Y3LaO6 (R3, no. 146) was studied in r²SCAN+D3(BJ)-ATM (remark: without LO-TO splitting), where its highest zone-center phonon equals 593 cm⁻¹.
LiRh2Al (Fm-3m) was studied in r2SCAN, where its volume equals 13 Å³ per atom.
Mo5Zr (Cmmm, no. 65) was studied in r2SCAN, where its phonon-limited resistivity at 300 K equals 7 μΩ cm.
Within r²SCAN+D3(BJ), Hf2ZrTe5Se (Cm) is found to have a density of 7.148 g/cm³, a mean distance to the nearest neighbour of 2.809 Å, a lattice constant a of 15.04 Å, a lattice constant b of 3.938 Å, a lattice constant c of 9.583 Å and a β of the conventional cell of 107.5 °.